With r²SCAN, we obtain for YAl3N4 in P-43m a shear elastic modulus of 67 GPa and a Young's modulus of 179 GPa. With r²SCAN, we obtain for Ba2O(OH)2 in R-3m a ΔHf of -2.1 eV per atom. Calculations on lithium pertechnetate in P21/c, monoclinic with r2SCAN+rVV10 yield a ΔHf of -1.8 eV per atom. With r2SCAN+D4, we obtain for C13H9N5Cl2 in P-1 a shear elastic modulus of 4 GPa and a Young's modulus of 11 GPa.